DFT results

Ti2AlN (space group P6_3/mmc, no. 194), one F atom captured by the Al monovacancy by PBEsol on rescaled r²SCAN geometries (remark: not checked against measurements) => log10 of the vacancies per host atom needed to trap half of the F (100 °C) -26.7, log10 of the vacancies per host atom needed to trap half of the F (400 °C) -15.0, log10 of the vacancies per host atom needed to trap half of the F (800 °C) -9.6
HfC (space group Fm-3m), F trapped at a vacancy of Hf by RPBE on rescaled r²SCAN geometries (remark: not checked against measurements; the lone vacancy reconstructs, with host C displaced off the lattice sites) => log10 of the vacancies per host atom needed to trap half of the F (100 °C) -68.7, log10 of the vacancies per host atom needed to trap half of the F (400 °C) -37.6, log10 of the vacancies per host atom needed to trap half of the F (800 °C) -23.3